Simulation summary

Compound  Space group  Case  Functional  Remark  Result
rhombohedral CaSnO₃  No. 148  Mo(Ca) center, substitution level 1/8  PBEsol+DMFT  -  largest lasting moment of a d shell in the paramagnet 2.800 μB; largest instantaneous moment of a d shell 2.945 μB
orthorhombic NbTi₃O₈  No. 25  Vac(Ti)× center (site 2 of 3), calculated in a cell of 24 atoms  HSE06 hybrid DFT  doubtful: a missing or small moment may come from starting with too little spin, or none  density of states within about 0.4 eV of the Fermi level 0.436 states/eV per atom